Computed values

crystal, space group, functional, result
LiZn3F8, No. 8, r²SCAN, Zn 3d partial density of states at the Fermi level per eV per Zn atom 0.35; F 2p partial density of states at the Fermi level per eV per F atom 0.25
Ta3W3B4, No. 38, r²SCAN, Ta 5d partial density of states at the Fermi level per eV per Ta atom 0.39; W 5d partial density of states at the Fermi level per eV per W atom 0.49; B 2p partial density of states at the Fermi level per eV per B atom 0.094
CoIrZnGe, No. 216, r²SCAN, Co 3d partial density of states at the Fermi level per eV per Co atom 0.37; Ir 5d partial density of states at the Fermi level per eV per Ir atom 0.31; Zn 3d partial density of states at the Fermi level per eV per Zn atom 0.014; Ge 4s partial density of states at the Fermi level per eV per Ge atom 0.057; Ge 4p partial density of states at the Fermi level per eV per Ge atom 0.19
Zr2Mo3Si4, No. 14, r²SCAN, Zr 4d partial density of states at the Fermi level per eV per Zr atom 0.62; Mo 4d partial density of states at the Fermi level per eV per Mo atom 1.14; Si 3p partial density of states at the Fermi level per eV per Si atom 0.11
Ag2CuBrCl3, R-3m, r²SCAN+U, Ag 4d partial density of states at the Fermi level per eV per Ag atom 0.62; Cu 3d partial density of states at the Fermi level per eV per Cu atom 0.91; Br 4p partial density of states at the Fermi level per eV per Br atom 0.89; Cl 3p partial density of states at the Fermi level per eV per Cl atom 0.54
Ti4Cr4Si7, No. 139, r²SCAN, Ti 3d partial density of states at the Fermi level per eV per Ti atom 1.02; Cr 3d partial density of states at the Fermi level per eV per Cr atom 0.73; Si 3p partial density of states at the Fermi level per eV per Si atom 0.12
V3Rh2Ir, Ima2, r²SCAN, V 3d partial density of states at the Fermi level per eV per V atom 0.69; Rh 4d partial density of states at the Fermi level per eV per Rh atom 0.26; Ir 5d partial density of states at the Fermi level per eV per Ir atom 0.18
RaMg3Pb2, No. 12, r²SCAN, Ra 6d partial density of states at the Fermi level per eV per Ra atom 0.22; Pb 6s partial density of states at the Fermi level per eV per Pb atom 0.026; Pb 6p partial density of states at the Fermi level per eV per Pb atom 0.32
Zr5Te, No. 12, r²SCAN, Zr 4d partial density of states at the Fermi level per eV per Zr atom 0.96; Te 5s partial density of states at the Fermi level per eV per Te atom 0.029; Te 5p partial density of states at the Fermi level per eV per Te atom 0.087
Ca3Pd4In7, C2/m, r²SCAN, Ca 3d partial density of states at the Fermi level per eV per Ca atom 0.29; Pd 4d partial density of states at the Fermi level per eV per Pd atom 0.18; In 5s partial density of states at the Fermi level per eV per In atom 0.050; In 5p partial density of states at the Fermi level per eV per In atom 0.39
GdOs2GeSi, I4mm, r²SCAN, Gd 5d partial density of states at the Fermi level per eV per Gd atom 0.55; Gd 4f partial density of states at the Fermi level per eV per Gd atom 0.038; Os 5d partial density of states at the Fermi level per eV per Os atom 0.80; Ge 4s partial density of states at the Fermi level per eV per Ge atom 0.025; Ge 4p partial density of states at the Fermi level per eV per Ge atom 0.16; Si 3p partial density of states at the Fermi level per eV per Si atom 0.13
Y3MgAu4, R-3m, r²SCAN, Y 4d partial density of states at the Fermi level per eV per Y atom 0.67; Au 5d partial density of states at the Fermi level per eV per Au atom 0.067
Y2Ni2Ag, No. 65, r²SCAN, Y 4d partial density of states at the Fermi level per eV per Y atom 0.87; Ni 3d partial density of states at the Fermi level per eV per Ni atom 0.55; Ag 4d partial density of states at the Fermi level per eV per Ag atom 0.060
Pd2PtAg6, No. 12, r²SCAN, Pd 4d partial density of states at the Fermi level per eV per Pd atom 0.29; Pt 5d partial density of states at the Fermi level per eV per Pt atom 0.25; Ag 4d partial density of states at the Fermi level per eV per Ag atom 0.042
MnAl, No. 51, r²SCAN, Mn 3d partial density of states at the Fermi level per eV per Mn atom 0.69; Al 3p partial density of states at the Fermi level per eV per Al atom 0.13
Y2ScGe2, No. 127, r²SCAN, Y 4d partial density of states at the Fermi level per eV per Y atom 0.64; Sc 3d partial density of states at the Fermi level per eV per Sc atom 1.07; Ge 4s partial density of states at the Fermi level per eV per Ge atom 0.016; Ge 4p partial density of states at the Fermi level per eV per Ge atom 0.22
Ti4Sn2CN, No. 164, r²SCAN, Ti 3d partial density of states at the Fermi level per eV per Ti atom 0.95; Sn 5s partial density of states at the Fermi level per eV per Sn atom 0.031; Sn 5p partial density of states at the Fermi level per eV per Sn atom 0.23; C 2p partial density of states at the Fermi level per eV per C atom 0.044; N 2p partial density of states at the Fermi level per eV per N atom 0.068
Ni2RhCu3, No. 11, r²SCAN, Ni 3d partial density of states at the Fermi level per eV per Ni atom 1.29; Rh 4d partial density of states at the Fermi level per eV per Rh atom 1.10; Cu 3d partial density of states at the Fermi level per eV per Cu atom 0.19
Hf, No. 166, r²SCAN, Hf 5d partial density of states at the Fermi level per eV per Hf atom 0.78
LaIrC2, Cc, r²SCAN, La 5d partial density of states at the Fermi level per eV per La atom 0.18; La 4f partial density of states at the Fermi level per eV per La atom 0.034; Ir 5d partial density of states at the Fermi level per eV per Ir atom 0.19; C 2p partial density of states at the Fermi level per eV per C atom 0.063
EuFe2Si2, No. 139, r²SCAN, Eu 5d partial density of states at the Fermi level per eV per Eu atom 0.36; Eu 4f partial density of states at the Fermi level per eV per Eu atom 1.23; Fe 3d partial density of states at the Fermi level per eV per Fe atom 0.66; Si 3p partial density of states at the Fermi level per eV per Si atom 0.15
LaCoNiSi2, No. 119, r²SCAN, La 5d partial density of states at the Fermi level per eV per La atom 0.58; La 4f partial density of states at the Fermi level per eV per La atom 0.070; Co 3d partial density of states at the Fermi level per eV per Co atom 0.53; Ni 3d partial density of states at the Fermi level per eV per Ni atom 0.34; Si 3p partial density of states at the Fermi level per eV per Si atom 0.24
Fe5Ni6Rh, No. 65, r²SCAN, Fe 3d partial density of states at the Fermi level per eV per Fe atom 0.59; Ni 3d partial density of states at the Fermi level per eV per Ni atom 0.38; Rh 4d partial density of states at the Fermi level per eV per Rh atom 0.42
LaPaTe4, No. 11, r²SCAN+rVV10, La 5d partial density of states at the Fermi level per eV per La atom 0.11; La 4f partial density of states at the Fermi level per eV per La atom 0.030; Pa 6d partial density of states at the Fermi level per eV per Pa atom 0.13; Pa 5f partial density of states at the Fermi level per eV per Pa atom 0.69; Te 5s partial density of states at the Fermi level per eV per Te atom 0.004; Te 5p partial density of states at the Fermi level per eV per Te atom 0.086